Simulation summary

crystal & symmetry & case & theory & remark & result & lab value \\
\hline
MgSiO3 & C2/m & - & DFT-PBE & - & static dielectric constant 14.4 & MgSiO3 (enstatite, Pbca): static permittivity 8.23 (natural mineral) \\
CoPtSi$_2$ (cobalt platinum silicide) & Pmn2$_1$, No. 31 & neutral hydrogen at an interstitial site (H$_\text{i}$), 32-atom supercell & DFT-PBEsol & - & D(E) averaged from about 0.4 eV below to about 0.4 eV above E$_F$ 0.242 states/eV per atom & - \\
WMo$_2$ intermetallic & P$\bar{3}$m1, No. 164 & (10$\bar{1}$0) slab, 7.7 Å thick film & DFT (LDA) & doubtful: it includes the strain energy of another functional's geometry & E$_{surf}$ 3.73 J/m² & - \\
Si$_2$CGe & P3m1, No. 156 & (11$\bar{2}$0) slab, 6.9 Å thick film & MACE-MPA-0 (machine-learned potential) & - & E$_{surf}$ 0.71 J/m² & - \\
Ga$_4$As$_3$P & P$\bar{4}$3m, No. 215 & - & DFT-PBEsol & - & VRH shear modulus G 45.64 GPa; Hill Young's modulus E$_H$ 113.4 GPa; enthalpy of mixing ΔH$_{mix}$ from the F$\bar{4}$3m end members GaAs and GaP 6.000 meV/atom; Poisson's ratio (Voigt–Reuss–Hill average) 0.242; H$_V$ (empirical estimate) 6.891 GPa; longitudinal sound velocity v$_l$ (polycrystalline) 5.157 km/s & - \\
CuAu-ordered Ga$_2$AsP & - & - & GFN1-xTB (tight binding) & - & VRH shear modulus G 32.38 GPa; Hill Young's modulus E$_H$ 82.89 GPa; enthalpy of mixing ΔH$_{mix}$ from the F$\bar{4}$3m end members GaAs and GaP -20.54 meV/atom; Poisson's ratio (Voigt–Reuss–Hill average) 0.280; longitudinal sound velocity v$_l$ (polycrystalline) 4.911 km/s; transverse sound velocity v$_t$ of the polycrystalline aggregate 2.714 km/s & - \\
Ag2 As1 Br1 In2 & Pmn2$_1$ & neutral In-site vacancy (next to 2 Ag and 2 As), 24-atom supercell, elemental reference states & DFT-PBEsol & doubtful & formation energy 0.38 eV & - \\
theta-TaN & P-6m2 & O substituting for N, 25% O & DFT (LDA) & - & D(E) averaged from about 0.4 eV below to about 0.4 eV above E$_F$ 0.332 states/eV per atom & - \\
Ge$_5$SiN$_8$ & Pm, No. 6 & gallium replacing germanium (Ga$_\text{Ge}$) (site 1 of 5), 1 out of 10 & DFT (LDA) & - & calculated largest gap near E$_F$ 2.173 eV; calculated electronic gap between occupied and empty levels 0.000 eV & - \\
Mo$_4$S$_4$SeTe$_3$ & Pm, No. 6 & neutral selenium-on-tellurium antisite (Se$_\text{Te}$) (site 3 of 3), relative to the pure elements, supercell of 24 atoms & PET-MAD-S 1.6+D3(BJ) (machine-learned potential) & - & formation energy -0.68 eV & - \\
ScGaAl$_2$N$_4$ (scandium gallium aluminum nitride) & Pm, No. 6 & oxygen replacing nitrogen (O$_\text{N}$) (next to 1 Al, 2 Ga and 1 Sc), +1.6% biaxial strain in the (001) plane ({10-10} of the parent hexagonal lattice), 12.5% O doping & DFT-PBE & - & lattice parameter a 5.284 Å; cell length b 3.296 Å; lattice parameter c 5.583 Å; doped-site bond distance d$_{avg}$, averaged over the 4 nearest neighbours 2.030 Å; volumetric strain based on volume per atom 0.330 % & - \\
MnCrAl$_2$O$_4$Cl$_4$ & Fmm2, No. 42 & atomically thin sheet, 2 monolayers & rVV10 & doubtful & E$_{vac}$ − E$_{CBM}$ 5.98 eV & - \\
Janus SnSSe & P3m1, No. 156 & atomically thin sheet, 1 ML & DFT (LDA) & - & E$_{form}$ -0.37 eV per atom & - \\
TiVP$_4$O$_{14}$ & P1, No. 1 & - & DFT-r2SCAN & - & largest local spin magnetic moment μ$_{spin}$ 0.809 Bohr magnetons; enthalpy of mixing ΔH$_{mix}$ from the P21 end members VP$_2$O$_7$ and TiP$_2$O$_7$ 0.682 meV/atom & - \\
LaIn$_3$ intermetallic & Pm$\bar{3}$m, No. 221 & neutral indium vacancy (V$_\text{In}$), supercell size: 32 atoms, chemical potential limit: La-rich & PET-MAD-S 1.6 (machine-learned potential) & - & formation energy 0.50 eV & - \\
monoclinic gallium sesquiselenide & - & (010) slab, 5.8 Å thick film & PET-OMat-S (machine-learned potential) & - & E$_{surf}$ 0.27 J/m² & - \\
W2MoS6 & Cm & sheet, 2 layers & vdW-DF-cx & - & calculated band gap E$_g$ 1.29 eV & - \\
magnesium tin nitride & R3m, No. 160 & (11$\bar{2}$0) slab, 10.1 Å thick film & DFT (LDA) & - & mean nearest-neighbour (NN) spacing 2.001 Å; distance between the top and bottom atomic planes of the slab 8.603 Å; closest atom–atom distance 1.921 Å & - \\
CsFeS$_2$ (cesium iron sulfide) & Imm2, No. 44 & neutral oxygen at an interstitial site (O$_\text{i}$), 32-atom supercell & DFT-r2SCAN & - & net μ$_{spin}$ per cell 0.000 Bohr magnetons; largest local spin magnetic moment μ$_{spin}$ 3.265 Bohr magnetons & - \\
CsRbO$_6$Cl$_2$ & R3m, No. 160 & selenium replacing chlorine (Se$_\text{Cl}$) (site 2 of 2), 1 out of 6 & DFT (LDA) & - & net μ$_{spin}$ per cell 1 Bohr magnetons; largest local spin magnetic moment μ$_{spin}$ 0.193 Bohr magnetons & - \\
WMoSe4 & Pmmn & sheet, 1 layer & revPBE & - & IP 5.07 eV & - \\
rock-salt LiBr & Fm-3m & (001) surface, 13.8 Å film & HSE06@PBE & - & calculated band gap E$_g$ 5.98 eV & bulk LiBr (NaCl structure, Fm-3m): band gap 7.95 eV \\
CuAl$_4$ intermetallic & Immm, No. 71 & - & PW91 & - & D(E) averaged from about 0.2 eV below to about 0.2 eV above E$_F$ 0.400 states/eV per atom & - \\
demicheleite-(I) (BiSI) & Pnma & neutral Bi-on-S antisite, 24-atom cell & r2SCAN+D3(BJ) & - & net μ$_{spin}$ per cell 0.999 Bohr magnetons; largest local spin magnetic moment μ$_{spin}$ 0.179 Bohr magnetons & - \\
RbO & Immm & - & DFT-PBEsol & - & calculated lowest direct bandgap 1.922 eV & - \\
AgCuSn intermetallic & I4/mmm, No. 139 & - & DFT-PBEsol & - & D(E) averaged from about 0.2 eV below to about 0.2 eV above E$_F$ 0.312 states/eV per atom & - \\
Ta$_2$AsP & Imm2, No. 44 & hafnium replacing tantalum (Hf$_\text{Ta}$) (next to 2 As and 4 P), with 10% hafnium & vdW-DF-C09 & - & D(E) averaged from about 0.4 eV below to about 0.4 eV above E$_F$ 0.270 states/eV per atom & - \\
PdNiGeSi & Pmn2$_1$, No. 31 & (100) slab, 6.9 Å thick film & SevenNet-0 (machine-learned potential) & - & E$_{surf}$ 0.90 J/m² & - \\
InAlPSb & P3m1 & (11-20) surface, 8.6 Å film & HSEsol & - & E$_{vac}$ − E$_{CBM}$ 3.75 eV & - \\
BiSb$_3$Se$_2$Te$_4$ & Cm, No. 8 & neutral bismuth-on-antimony antisite (Bi$_\text{Sb}$) (site 2 of 3), 30-atom supercell & PBE+D3(BJ) & - & average outward relaxation of the first-neighbor shell around the defect 0.052 Å; largest host-atom relaxation distance 0.074 Å & - \\
IrNiSi2 & Pmn21 & (100) surface, 3.5 Å film & DFT (LDA) & doubtful: it includes the strain energy of another functional's geometry & E$_{surf}$ 2.29 J/m² & - \\
MoSSe & P$\bar{6}$m2, No. 187 & phosphorus replacing selenium (P$_\text{Se}$), 1 out of 8 & PET-OMat-S+D3(BJ) (machine-learned potential) & - & substitution energy E$_{sub}$ 0.98 eV & - \\